{"formula": "dication [Co(C₂HO₄)(H₂O)₅]²⁺ in water", "case": "octahedral, singlet, ligand bound by 1 carboxyl O, protonated at carboxyl O; ligand, in any protonation state: oxalate", "xc": "B3LYP-D4/C-PCM with 12 explicit outer waters", "remark": "a structure keeps a stray imaginary mode", "⟨r(Co–O_carboxyl)⟩ [angstrom]": 1.906, "d_avg(Co–OH₂) [angstrom]": 1.922, "number of solute–outer water hydrogen bonds with the solute as donor": 10, "no. of H-bonds accepted from outer H₂O": 3}
{"formula": "[Co(C₆H₁₂NO₄)(H₂O)₂]⁺ cation in water", "case": "octahedral, quartet, ligand bound by 2 alcohol OH, 1 amine N and 1 carboxyl O, protonated at coordinated alcohol O ×2; ligand, in any protonation state: bicinate", "xc": "B3LYP-D4/C-PCM with 12 explicit outer waters", "⟨r(Co–O_carboxyl)⟩ [angstrom]": 2.080, "mean bond length from Co to the ligand's alcohol OH [angstrom]": 2.167, "mean Co–N_amine distance [angstrom]": 2.185, "d_avg(Co–OH₂) [angstrom]": 2.125, "number of solute–outer water hydrogen bonds with the solute as donor": 6, "no. of H-bonds accepted from outer H₂O": 5}